{"formula": "Sr3Sc2(SeO3)6", "sg": "R-3c", "xc": "r2SCAN meta-GGA", "electrons per atom (filled shells, Sc 3d)": 1.1, "band centre from the valence band top (filled shells, Sc 3d) [eV]": -3.22, "electrons per atom (filled shells, Se 4p)": 2.1, "band centre from the valence band top (filled shells, Se 4p) [eV]": -4.71, "electrons per atom (filled shells, O 2p)": 4.9, "band centre from the valence band top (filled shells, O 2p) [eV]": -2.48}
{"formula": "TiRhZn6", "sg": "P-6m2", "xc": "r2SCAN meta-GGA", "interband ε2 (0.5 eV)": 37, "interband ε2 (0.75 eV)": 43, "interband ε2 (1 eV)": 35, "interband ε2 (1.25 eV)": 28, "interband ε2 (1.5 eV)": 19, "interband ε2 (2 eV)": 21}
{"formula": "MgRhAl3", "sg": "Pnma", "xc": "r2SCAN meta-GGA", "interband ε2 (0.5 eV)": 71, "interband ε2 (0.75 eV)": 58, "interband ε2 (1 eV)": 62, "interband ε2 (1.25 eV)": 45, "interband ε2 (1.5 eV)": 31, "interband ε2 (2 eV)": 23}
{"formula": "Ba4NiTc2O12", "sg": "R-3m", "xc": "r2SCAN+U", "energy above hull [meV/atom]": 0.0, "density [g/cm³]": 6.42}
{"formula": "EuPdGa3", "sg": "Cmcm", "xc": "r2SCAN meta-GGA", "resistivity times mean free path along worst axis [×10⁻¹⁶ Ω m²]": 24.8}
{"formula": "V4Cr3Ru", "sg": "Pmmm", "xc": "r2SCAN meta-GGA", "shear modulus [GPa]": 88.9, "Young's modulus [GPa]": 225, "Poisson ratio": 0.26, "density [g/cm³]": 7.43, "hydrostatic bulk modulus [GPa]": 158, "universal anisotropy index": 0.60}
{"formula": "LaCuAgSi2", "sg": "I-4m2", "xc": "r2SCAN meta-GGA", "reflectance (450 nm) [%]": 48, "reflectance (550 nm) [%]": 46, "reflectance (633 nm) [%]": 45, "reflectance (650 nm) [%]": 45}
{"formula": "NiIr4Ga5", "sg": "P4/mmm", "xc": "r2SCAN meta-GGA", "permittivity at 633 nm (ε1)": -0.48, "permittivity at 633 nm (ε2)": 15}